Computed values

[rev-vdW-DF2] SiH-covered Ir(100), surface cell area 1.19 nm²: work function (7.6 per nm²) = 4.77 eV, mean Bader charge per adsorbate (7.6 per nm²) = 0.97 e, work function (8.4 per nm²) = 4.67 eV, mean Bader charge per adsorbate (8.4 per nm²) = 1.02 e, work function (10.1 per nm²) = 4.39 eV, mean Bader charge per adsorbate (10.1 per nm²) = 1.12 e
[r²SCAN] titanium disilicide (TiSi₂) (Cmcm), suspended 1.23 nm diameter [001]-oriented nanowire, 30 atoms per unit cell, composition Ti₁₀Si₂₀ (remark: this method missed its lab check on elements' work functions): work function = 3.94 eV